Calculated properties

According to TASK, Li$_2$BiSbS$_4$ (P2/m, No. 10) (remark: doubtful) has an electron band mass of 0.37 mₑ.
According to r2SCAN, BeAg2GeSe4 (No. 82) has an electron band mass of 0.14 mₑ.
According to LDA, Cd$_2$Si$_2$P$_3$Sb (C2, No. 5) has an electron band mass of 0.20 mₑ.
At the PBEsol+SOC level, TiGeO4 (I-4m2) (remark: doubtful) shows an electron band mass of 1.04 mₑ.
According to r2SCAN, In$_3$Ga$_2$PAs$_4$ (Imm2, No. 44) has an electron band mass of 0.03 mₑ.
According to optPBE-vdW, Bi2Sb4O8S (P-1) has an electron band mass of 0.53 mₑ.
According to rVV10, Cu$_2$SbAsS$_8$ (C2, No. 5) has an electron band mass of 0.63 mₑ.
At the mTASK level, AgCN (P6mm, No. 183) shows an electron band mass of 0.48 mₑ.
According to r²SCAN+rVV10, SnPt$_2$S$_4$Se$_2$ (P3m1, No. 156) has an electron band mass of 0.52 mₑ.
At the r2SCAN level, Rb$_2$MgZn$_2$Se$_4$ (C2/m, No. 12) shows an electron band mass of 0.22 mₑ.
According to r2SCAN, ZnY2O4 (Fd-3m) has an electron band mass of 0.37 mₑ.
At the PBEsol level, InAl$_2$GaSb$_4$ (I$\bar{4}$, No. 82) shows an electron band mass of 0.04 mₑ.